Calculations on a Ga atom (neighbours O at 1.86, 1.89 and 1.91 Å; H at 1.63 Å; nearest metal Zn at 2.69 Å; 1.63 Å from the defect) at an O vacancy holding one H (charge -1; as H on metal; the missing O was bonded to 1 In, 1 Ga and 1 Zn; nearest metals In at 1.5 Å, Ga at 1.7 Å, Zn at 1.9 Å, Zn at 3.4 Å and Zn at 3.4 Å) in a-InGaZnO4 (low density, 5.24 g/cc) with r²SCAN ΔSCF (remark: not checked against measurements; a learned potential made the glass; metals trap two of the electrons, and in HSE06 such forms are almost never as stable as charge +1; without the cell's charged background, about 0.2 eV higher per unit of positive charge) yield a Ga 2p core-level binding energy shift relative to the Ga average in the defect-free film of -0.04 eV.

Calculations on a Ga atom (neighbours O at 1.91, 1.92, 2.11 and 2.17 Å; H at 1.54 Å; nearest metal Ga at 2.83 Å; 1.54 Å from the defect) at an O vacancy holding one H (charge -1; as H on metal; the missing O was bonded to 3 Ga; nearest metals Ga at 1.4 Å, Ga at 1.6 Å, Ga at 2.2 Å, Ga at 3.4 Å and Zn at 3.4 Å) in gallium zinc oxide (amorphous, 2 Ga per 1 Zn) with LAK ΔSCF on r²SCAN geometries (remark: not checked against measurements; a learned potential made the glass; metals trap two of the electrons, and in HSE06 such forms are almost never as stable as charge +1; without the cell's charged background, about 0.2 eV higher per unit of positive charge) yield a Ga 2p core-level binding energy shift relative to the Ga average in the defect-free film of 0.08 eV.

Calculations on a Ga atom (neighbours O at 1.85, 1.92, 1.96, 2.04, 2.09 and 2.10 Å; nearest metal Ga at 2.82 Å; 3.77 Å from the defect) at an O vacancy (charge +2; the missing O was bonded to 3 Ga; nearest metals Ga at 1.9 Å, Ga at 2.1 Å, Ga at 2.3 Å, Ga at 3.0 Å and Ga at 3.1 Å) in amorphous form of Ga2O3 with r²SCAN ΔSCF (remark: not checked against measurements; a learned potential made the glass; includes a lasting rearrangement of the glass; without the cell's charged background, about 0.2 eV higher per unit of positive charge) yield a Ga 2p core-level binding energy shift relative to the Ga average in the defect-free film of -0.83 eV.

With LAK ΔSCF on r²SCAN geometries, we obtain for a Ga atom (with a share of the trapped electrons; neighbours O at 1.89, 1.90 and 1.99 Å; nearest metal Ga at 2.45 Å; 3.46 Å from the defect) at interstitial H (charge -1; as a hydroxyl; nearest metals Ga at 2.4 Å, Zn at 2.7 Å, Ga at 2.9 Å, In at 3.1 Å and In at 3.2 Å) in amorphous indium gallium zinc oxide with an atomic ratio of In:Ga:Zn = 1:3:2 (remark: not checked against measurements; a learned potential made the glass; metals trap two of the electrons, and in HSE06 such forms are almost never as stable as charge +1; includes a lasting rearrangement of the glass; without the cell's charged background, about 0.2 eV higher per unit of positive charge) a Ga 2p core-level binding energy shift relative to the Ga average in the defect-free film of -0.16 eV.

With r²SCAN ΔSCF on HSE06 geometries, we obtain for a Ga atom (bonded to 4 O at 1.86 to 1.93 Å and 1 F at 1.91 Å; bonded to the added F; 0.8 Å into the amorphous InGaZnO4 from the interface) at an O vacancy with added F (charge +1; 2.3 Å into the amorphous InGaZnO4 from the interface) in a stack of a-Al2O3 on a-InGaZnO4 (remark: atoms' shifts narrowly missed their lab check; one small model of the interface) an EB − ⟨EB⟩ for Ga 2p (average taken inside the amorphous InGaZnO4 without the defect) of 0.50 eV.

With r²SCAN ΔSCF, we obtain for a Ga atom (neighbours O at 1.85, 1.85 and 1.89 Å; H at 1.60 Å; nearest metal Zn at 2.89 Å; 1.6 Å from the defect) at interstitial H (charge -1; as H on metal; nearest metals Ga at 1.6 Å, Zn at 2.0 Å, In at 2.7 Å, Zn at 3.0 Å and Zn at 3.3 Å) in amorphous In-Ga-Zn oxide (In:Ga:Zn = 4:2:3) (remark: not checked against measurements; a learned potential made the glass; usually not the lowest form at this charge; without the cell's charged background, about 0.2 eV higher per unit of positive charge) a Ga 2p core-level binding energy shift relative to the Ga average in the defect-free film of -0.25 eV.

With HSE06 ΔSCF on r²SCAN geometries, we obtain for a gallium antisite on the nitrogen site in wurtzite GaN (charge +4, atom: Ga with 4 N at 2.12 to 2.70 Å and 3 Ga at 2.43 to 2.52 Å, part of the defect) (remark: such values missed their lab check, which had only other elements) a ΔEB(Ga 2p) relative to the perfect crystal of 3.19 eV.

Calculations on a Ga atom (neighbours O at 1.81, 1.85, 1.88 and 1.96 Å; nearest metal Zn at 2.95 Å) in amorphous indium gallium zinc oxide with an atomic ratio of In:Ga:Zn = 1:1:4 (melt-quench model no. 4, without defects) with HSE06 ΔSCF on r²SCAN geometries (remark: not checked against measurements; a learned potential made the glass) yield a Ga 2p core-level binding energy shift relative to the Ga average in the defect-free film of 0.47 eV.